Crystal; Symmetry; Case; Method; Remark; Result
half-Heusler HfNiSn; F4̄3m; (110) facet, slab thickness = 4.3 Å; PW91; doubtful: it includes the strain energy of another functional's geometry; γ_surf 1.81 J m⁻²
TaWSe₂Te₂; P3m1; substitutional S on the Te site (S(Te)) (next to 3 Ta), 1/8 substitution; DFT (LDA); doubtful; N(E) within ~0.4 eV of E_F 0.362 states/eV per atom